First-principles data

AlBe2Th2Si [Imm2, #44] / r2SCAN meta-GGA / magnetic moment: 0.00 μ_B/atom
Ni6SiTe2 [I4mm, #107] / r2SCAN meta-GGA (remark: the magnetic order is undecided) / magnetic moment: 0.02 μ_B/atom
Ba4As2O [I4mm] / r2SCAN+rVV10 / magnetic moment: 0.00 μ_B/atom
Li2WO6Te [R3, #146] / r2SCAN meta-GGA / magnetic moment: 0.00 μ_B/atom
Zn8Sc3Ca [Pmmm, #47] / r2SCAN+rVV10 / magnetic moment: 0.00 μ_B/atom
(C4H5O2N3)(NH3) [P1, #1] / HSE06+D3 / magnetic moment: 0.00 μ_B/atom
Bi2AuLiNa4 [P-6m2, #187] / r2SCAN meta-GGA / magnetic moment: 0.00 μ_B/atom
Tl2O [P-3m1] / r2SCAN meta-GGA / magnetic moment: 0.00 μ_B/atom
ZnMo2Ta2Ti3 [P4/mmm, #123] / r2SCAN meta-GGA / magnetic moment: 0.00 μ_B/atom
Sr2LiSbO [P4/mmm, #123] / r2SCAN meta-GGA / magnetic moment: 0.00 μ_B/atom
Cu4CsAs2 [R-3m, #166] / r2SCAN meta-GGA / magnetic moment: 0.00 μ_B/atom
SCl2I2 [C2/c, #15] / rev-vdW-DF2 / magnetic moment: 0.00 μ_B/atom
Sn2HgBi2F4 [I4/mmm, #139] / r2SCAN meta-GGA / magnetic moment: 0.00 μ_B/atom
Sn2PdLi2 [P-3m1, #164] / DFT (PBEsol) / magnetic moment: 0.00 μ_B/atom
Ru3Ti2Li [P-3m1, #164] / r2SCAN meta-GGA / magnetic moment: 0.00 μ_B/atom
NbMoO6H [Pc, #7] / r2SCANh / magnetic moment: 0.00 μ_B/atom
C4H5O2N3 [P1, #1] / r2SCAN+D4 / magnetic moment: 0.00 μ_B/atom
Zn3Tl2SeS4 [R3m, #160] / r2SCAN+rVV10 / magnetic moment: 0.00 μ_B/atom
antiperovskite CuFe3N / r2SCAN meta-GGA / magnetic moment: 1.60 μ_B/atom
RhIr6Pt [Fm-3m] / r2SCAN meta-GGA / magnetic moment: 0.00 μ_B/atom
NaBaFeH7 [Pmn21] / DFT (PBEsol) / magnetic moment: 0.00 μ_B/atom
Pd2YSi [Pnma, #62] / r2SCAN meta-GGA / magnetic moment: 0.00 μ_B/atom
zinc chloride (ZnCl2) [R3, #146] / r2SCAN+rVV10 / magnetic moment: 0.00 μ_B/atom
PbCa2BaH2 [P-3m1, #164] / r2SCAN meta-GGA / magnetic moment: 0.00 μ_B/atom